{"formula": "clean Mo(110) surface", "case": "MoO2Cl2 adsorbed on a full inhibitor layer of benzenethiol (bound by PhSH → C6H5S* + ½ H2; 2.0 per nm²), surface cell area 1.54 nm²", "xc": "r²SCAN+rVV10", "remark": "not checked against measurements; the inhibitors move aside, over an unknown barrier", "adsorption energy for molecular (undissociated) adsorption, negative if favorable [eV]": -2.33}